Simulation summary

r²SCAN gives thorium (Th) in Fm-3m, cubic a net magnetization of 0.00 μB per atom.

r²SCAN predicts that OsTeSe in P213 has a net magnetization of 0.00 μB per atom.

r2SCAN+rVV10 gives Mg2GeO3(TeO3) in R-3, rhombohedral a net magnetization of 0.00 μB per atom.

r2SCAN+rVV10 gives SrSiN2 in I-42d, tetragonal a net magnetization of 0.00 μB per atom.

vdW-DF3-opt2 predicts that Bi2ScGaO6 in R3 has a net magnetization of 0.00 μB per atom.

r2SCANh predicts that lithium gallate (LiGaO2) in I-42d, tetragonal has a net magnetization of 0.00 μB per atom.

GGA-PBE predicts that BeMnSiO4 in Pc, monoclinic has a net magnetization of 0.00 μB per atom.

GGA-PBE predicts that NpOs2Si2 in I4/mmm, tetragonal has a net magnetization of 0.68 μB per atom.

r²SCAN predicts that KBeNbO4 in P63, hexagonal has a net magnetization of 0.00 μB per atom.

r2SCAN+U predicts that manganese orthosilicate (Mn2SiO4) in I-42m, tetragonal has a net magnetization of 0.00 μB per atom.

GGA-PBE gives Zn2SiS4 in Pmn21, orthorhombic a net magnetization of 0.00 μB per atom.

r²SCAN predicts that sodium ozonide (NaO3) in Imm2, orthorhombic has a net magnetization of 0.00 μB per atom.

r²SCAN gives LiMnAuGa in F-43m, cubic a net magnetization of 1.02 μB per atom.

r²SCAN gives Hf3Os2Pt7 in P4/mmm, tetragonal a net magnetization of 0.00 μB per atom.

r2SCAN+U+rVV10 predicts that CaFe3O5 in Cmcm has a net magnetization of 0.00 μB per atom.

GGA-PBE predicts that La2Sb3 in I-43d, cubic has a net magnetization of 0.00 μB per atom.

r²SCAN gives NaMnIO6 in P312, trigonal a net magnetization of 0.00 μB per atom.

r2SCAN+rVV10 gives KLiCdS2 in P2/m, monoclinic a net magnetization of 0.00 μB per atom.

r²SCAN gives RbKMn2N2 in P4mm, tetragonal a net magnetization of 0.00 μB per atom.

r2SCAN+rVV10 predicts that PbSnSe2 in R3m, rhombohedral has a net magnetization of 0.00 μB per atom.

r2SCAN+D4 predicts that NH4HPBr3 in P-1, triclinic has a net magnetization of 0.00 μB per atom.

r2SCAN+rVV10 predicts that TlZnCl3 in Cmcm, orthorhombic has a net magnetization of 0.00 μB per atom.

r²SCAN gives NiZnGe in I4/mmm, tetragonal a net magnetization of 0.00 μB per atom.

r2SCAN+rVV10 gives Cs2NiI4 in P4/mmm, tetragonal a net magnetization of 0.00 μB per atom.